Formula; Case; Theory; Remark; Harmonic wavenumber of the lowest mode in the band [1/cm]; ν̃_harm of the band's highest-wavenumber component [1/cm]
hydroxylated (101) face of α-cristobalite SiO2 with 4.9 OH nm⁻² present as single silanols; "band of the Si-O stretch of OH bonded to Si (mixed with the motion of the slab's own bonds; the higher in wavenumber of 2 such; 2 modes per cell) at the reacting site after the step O-HfCl3* + H2O → O-HfCl2(OH)* + HCl (earlier: HfCl4 binds at O-H and loses Cl as HCl), lateral cell size 1.6 nm²"; r²SCAN+rVV10; "such values missed their lab check in r2SCAN+rVV10; the product may have lower forms"; 981; 1001